1. interstitial N near the interface of SiO2 on Si(001) (model 2), 1.3 Å into the Si from interface 1, bonded to 3 Si at charge +1, bonded to 3 Si at charge -1: r2SCAN (remark: one site in one model; a metastable level in HSE06; includes a wider rearrangement of the stack; the defect moves or rebonds away from this site; the same calculation in HSE06 missed its lab check) (+1/0) charge transition level above the Si VBM 0.55 eV, (0/-1) charge transition level above the Si VBM 0.56 eV